Simulation summary

| Compound | Space group | Case | Theory | Remark | ΔEf [eV] |
|---|---|---|---|---|---|
| RhMg2Ca | No. 62 | neutral missing Rh atom, 32 atoms per supercell, pure elements as reference | PET-OMat-S (machine-learned potential) | - | 1.56 |
| Pd4HfTe5Se5 | No. 156 | neutral missing Se atom (site 1 of 5), 45 atoms per supercell, pure elements as reference | MACE-MPA-0 (machine-learned potential) | doubtful: it includes the strain energy of another functional's geometry | 0.60 |
| Al2AgLiS4 | No. 121 | neutral missing S atom, 40 atoms per supercell, pure elements as reference | PBEsol+D3(BJ) | doubtful: it includes the strain energy of another functional's geometry | 3.59 |
| VWRh6 | P-6m2 | neutral N interstitial, 24-atom cell, from the pure elements | r2SCAN meta-GGA | - | 1.36 |
| PtCaP | No. 26 | neutral missing Pt atom (site 1 of 2), 24 atoms per supercell, pure elements as reference | HSE06 hybrid DFT | doubtful: it includes the strain energy of another functional's geometry | 2.98 |
| ordered InP0.5As0.25Sb0.25 | No. 8 | neutral P on the Sb site (site 2 of 2), 32 atoms per supercell, pure elements as reference | DFT-LDA | doubtful: it includes the strain energy of another functional's geometry | -0.07 |
| CsRbTeF6 | P3 | neutral Li interstitial, 27-atom cell, from the pure elements | SevenNet-0 (machine-learned potential) | - | -2.50 |
| ZnMg2Ba3 | No. 123 | neutral Zn self-interstitial, 24 atoms per supercell, pure elements as reference | r2SCAN+SOC | doubtful: it includes the strain energy of another functional's geometry | 0.31 |
| Sn2In6AgAu7 | No. 25 | neutral Ag on the Sn site (next to 2 Ag and 5 Au), 32 atoms per supercell, pure elements as reference | DFT-LDA | doubtful: it includes the strain energy of another functional's geometry | 0.45 |
| Cu2Sr5O8 | No. 139 | neutral missing Sr atom (site 2 of 2), 45 atoms per supercell, pure elements as reference | vdW-DF-cx | doubtful: it includes the strain energy of another functional's geometry | 7.55 |
| Al16Ir7Ti6 | No. 225 | neutral O at an interstitial site, 29 atoms per supercell, pure elements as reference | optB86b-vdW | doubtful: it includes the strain energy of another functional's geometry | -5.11 |
| Ti3Cu2O8 | No. 12 | neutral missing Ti atom (site 2 of 2), 26 atoms per supercell, pure elements as reference | MACE-MPA-0 (machine-learned potential) | not the ground state | 11.85 |
| ordered Ta0.5Nb0.5WS4 | No. 156 | neutral missing W atom (site 1 of 2), 36 atoms per supercell, pure elements as reference | rVV10 | - | 4.83 |
| PbAgSeF | No. 129 | neutral missing Se atom, 32 atoms per supercell, pure elements as reference | r2SCAN+SOC | doubtful: it includes the strain energy of another functional's geometry | 2.06 |
| Ga3Pt4YLa2 | No. 21 | neutral Ga on the Pt site (site 3 of 3), 30 atoms per supercell, pure elements as reference | HSE06 hybrid DFT | doubtful: it includes the strain energy of another functional's geometry | 1.57 |
| In2FeS4 | No. 121 | neutral S self-interstitial, 35 atoms per supercell, pure elements as reference | HSE06 hybrid DFT | doubtful: it includes the strain energy of another functional's geometry | 1.86 |
| ordered Ga0.25Al0.75Sb | No. 121 | neutral missing Al atom (site 2 of 2), 32 atoms per supercell, pure elements as reference | MACE-MPA-0 (machine-learned potential) | - | 1.61 |
| ordered Sc0.5In0.375Al0.125N | No. 6 | neutral missing N atom (next to 2 Al, 3 In and 1 Sc), 32 atoms per supercell, pure elements as reference | DFT (PBEsol) | - | 2.10 |
| MgY2Pd3Al4 | P-4m2 | neutral Y vacancy, 40-atom cell, from the pure elements | HSE06 hybrid DFT | doubtful: it includes the strain energy of another functional's geometry | 3.86 |
| Gd4Ba3O9 | No. 146 | neutral missing Gd atom (site 3 of 4), 32 atoms per supercell, pure elements as reference | r2SCAN meta-GGA | doubtful | 12.29 |
| Nb5TiC3 | No. 146 | neutral missing Ti atom, 36 atoms per supercell, pure elements as reference | HSE06 hybrid DFT | doubtful: it includes the strain energy of another functional's geometry | 5.67 |
| CuIrCa2N | No. 123 | neutral missing Ir atom, 30 atoms per supercell, pure elements as reference | r2SCAN meta-GGA | - | 2.41 |
| InGaZnO4 | R3m | neutral S interstitial, 28-atom cell, from the pure elements | vdW-DF-C09 | doubtful: it includes the strain energy of another functional's geometry | 3.89 |
| Mg17Ba2 | No. 166 | neutral missing Ba atom, 38-atom supercell, Ba-rich conditions | HSE06 hybrid DFT | doubtful: it includes the strain energy of another functional's geometry | 2.84 |
| Zn3Zr2 | No. 127 | neutral Zr self-interstitial, 30-atom supercell, Zr-rich conditions | MACE-MPA-0 (machine-learned potential) | - | -0.15 |
| RuLaMg | No. 157 | neutral missing Ru atom (next to 6 La and 3 Mg), 27 atoms per supercell, pure elements as reference | r2SCAN meta-GGA | - | -0.22 |
| CuScY | No. 129 | neutral Cu on the Sc site, 24 atoms per supercell, pure elements as reference | r2SCAN meta-GGA | - | 0.78 |
| AgPd5Ca6 | No. 65 | neutral Ca on the Pd site (site 3 of 3), 36 atoms per supercell, pure elements as reference | GAM | doubtful: it includes the strain energy of another functional's geometry | 2.71 |
| Al3Nb12Ti | No. 47 | neutral Al on the Nb site (site 4 of 5), 32 atoms per supercell, pure elements as reference | DFT (PBEsol) | - | -0.11 |
| AlCo2Si | No. 225 | neutral Co on the Al site, 32 atoms per supercell, pure elements as reference | PET-OMat-S (machine-learned potential) | - | 1.17 |
| Sn4CdTe5 | No. 139 | neutral missing Te atom (next to 1 Cd and 5 Sn), 50 atoms per supercell, pure elements as reference | HSE06 hybrid DFT | doubtful: it includes the strain energy of another functional's geometry | 2.26 |
| ordered HfS1.75Se0.25 | - | neutral missing Hf atom (site 2 of 4) in a sheet, 36 atoms per supercell, pure elements as reference | SevenNet-l3i5+D3(BJ) (machine-learned potential) | doubtful: the cell, or its vacuum, may be too small for this result | 7.52 |